- gaseous Mn(dmamp)2, dmamp: 1-dimethylamino-2-methyl-2-propoxo: ωB97M-V//PBE0-D3(BJ) energy of the quartet relative to the sextet 55.7 kJ/mol
- a free-standing (100) film of 6 cation layers cut from antipolar orthorhombic (Pbca) ZrO2, indexed on a 10.1 × 5.3 × 5.1 Å cell, with 2 H2O taken up on each face per 27 Å² cell: one-shot HSE06 on r2SCAN+rVV10 orbitals and geometries (remark: not checked against measurements; sensitive to the arrangement of H; the k-mesh can miss a band edge) χ (bulk CBM, two-surface average) 2.50 eV
- bare Ru(0001), reaction Hf(NMe2)4 → Hf(NMe2)3* + NMe2* (Hf(NMe2)4 = tetrakis(dimethylamido)hafnium) at a full inhibitor layer of ethanethiol (bound by EtSH → C2H5S* + ½ H2; 6.3 per nm²), less one molecule per cell,, 1.57 nm² cell, gas at 10 Pa: transition-state theory on optB88-vdW//r2SCAN+rVV10 (remark: not checked against measurements; a structure isn't fully relaxed; from a constrained structure, not a true saddle; the final products' energy is unknown; the inhibitors move aside, over an unknown barrier; with estimated vibrations) log₁₀ of the net reaction rate per surface site (s⁻¹) at 150 °C, side reactions ignored -37.1, log₁₀ of the net reaction rate per surface site (s⁻¹) at 250 °C, side reactions ignored -31.3, log₁₀ of the net reaction rate per surface site (s⁻¹) at 350 °C, side reactions ignored -27.3
- H⁻ production by DEA to gas-phase SiH2(NSi2H6) with SiH(NSi2H6) as the neutral fragment: PBE0-D3(BJ)//ωB97X-D3(BJ) (remark: not checked against measurements) thermochemical onset at 0 K 1.81 eV
- polar orthorhombic (Pca21) ZrO2 with Gd on 3.12% of the cation sites and Ta on 3.12% of the cation sites, stress-free, one quasi-random Zr30GdTaO64 cell: r2SCAN+rVV10 mass per unit volume 6.251 g/cm³, effective polar phonon frequency 303 1/cm
- adsorbate-free (0001) surface of the α polymorph of Al2O3, band of the antisymmetric C-H stretch of CH3 bonded to Si (the lower in wavenumber of 2 such; 2 modes per cell) at the reacting site after the step SiMe3(NMe2) → SiMe3* + NMe2*, 1.4 nm² cell: DFT (PBEsol) (remark: such values missed their lab check in r2SCAN+rVV10; the product may have lower forms) intensity-weighted average harmonic wavenumber 3035 1/cm
- InGaZnO4 (IGZO) in No. 10, vacancy on the O sublattice neighboring a N-on-O substitution, Ga and Zn ordered in rows, charge 0, spin 1/2, on the O site with 2 Ga and 2 Zn at a mean 1.99 Å and the O site with 2 Ga and 2 Zn at a mean 2.03 Å, about C1 symmetry, nucleus: O with 1 Ga at 1.93 Å and 3 In at 2.22 to 2.23 Å, 1.93 Å from the atom with the most spin: r2SCAN on HSE06 geometries (remark: this charge is never the stable one) ¹⁷O C_Q -2.59 MHz, ∫(ρ↑ − ρ↓) dV over the atom's Voronoi cell 0.067 electrons
- the transition state of the gas-phase silylation RhCl(CO)2 + Si2Cl6 → Rh(SiCl3)(CO)2 + SiCl4, singlet path, step 1 of 2: ωB97X-D3(BJ) Rh-Cl internuclear distance for the bond broken in going from reactants to products 2.31 Å, Mayer bond order for the rhodium–chlorine bond that undergoes cleavage in the reaction 0.89, scissile Si–Si bond distance 2.42 Å, Mayer bond order of the breaking Si–Si bond 0.70, distance between the Rh and Si atoms that become bonded in the reaction 2.61 Å, Rh-Si MBO (bond formed on reaction) 0.41
- Cu (copper) in No. 225, interstitial H paired with Mn substituting for Cu, 108-site supercell, 3.13 Å apart, sharing 3 host neighbours, H beside 6 Cu: r2SCAN meta-GGA minimum H-Cu distance 1.83 Å
- a-In–Ga–Zn–O with cation ratio In:Ga:Zn = 1:3:6, Zn atom (bonded to 5 O at 1.94 to 2.25 Å), defect-free, quenched sample 1: r2SCAN with semicore states (remark: such values missed their lab check; a learned potential made the glass) ⁶⁷Zn C_Q -20.7 MHz
- bare TiN(100), reaction PhSH → SPh* + H* (by S-H scission, with the H going to the surface's N; PhSH = benzenethiol), 1.16 nm² cell: r2SCAN+rVV10 length of the new H-N bond in the product 1.04 Å
- dimerized Si(100)-(2×1) slab bearing one OH per dimer along one side of the row and one H per dimer along the other, reaction BuSH → SBu* + H* (by S-H scission, opening one of the surface's Si-Si bonds; BuSH = butanethiol), 1.18 nm² cell, gas at 10 Pa: transition-state theory on optB88-vdW//r2SCAN+rVV10 (remark: r2SCAN+rVV10 missed its lab check on sticking probabilities; the product can fall back, so it assumes a further step that takes 1 s; with estimated vibrations) log₁₀ of the net reaction rate per surface site (s⁻¹) at 150 °C, side reactions ignored -12.4, log₁₀ of the net reaction rate per surface site (s⁻¹) at 250 °C, side reactions ignored -10.6, log₁₀ of the net reaction rate per surface site (s⁻¹) at 350 °C, side reactions ignored -10.9, log₁₀ of the net reaction rate per surface site (s⁻¹) at 450 °C, side reactions ignored -11.5
- CH overlayer on CoAl(110) with both Al and Co exposed, 0.91 nm² cell: rev-vdW-DF2 (remark: not checked against measurements) mean formation energy per adsorbate at 1.1 per nm², against CH4(g) and H2(g) 0.88 eV, mean formation energy per adsorbate at 4.4 per nm², against CH4(g) and H2(g) 0.88 eV, mean formation energy per adsorbate at 9.9 per nm², against CH4(g) and H2(g) 1.37 eV
- the Σ25 (534)[11-2] symmetric tilt grain boundary in fcc Al: LAK + Landauer transport (remark: the same calculation in r2SCAN missed its lab check) ASR (area-specific resistance) 0.389 fΩ m², mean electron reflectance 34.7 %, Landauer conductance per unit area 0.8919 ×10¹⁵ S/m²
- Pbcn HfO2 with 12.5% V on the cation sublattice and 3.12% of the cation sites left vacant for charge compensation, stress-free, one quasi-random Hf27V4O64 cell: DFT (PBEsol) (remark: not checked against measurements) pseudocubic short-axis length 4.850 Å, intermediate edge length of the pseudocubic cell 5.158 Å, longest cell edge in the pseudocubic setting 5.676 Å
- HfZrO4 in P21, Ga on Zr's site, an ordered alloy, with the pure elements as reservoirs: rev-vdW-DF2 with HSE06 band edges (remark: not checked against measurements) defect formation energy with E_F halfway between the VBM and CBM 5.79 eV, favored charge state for the Fermi level at the gap center -1 e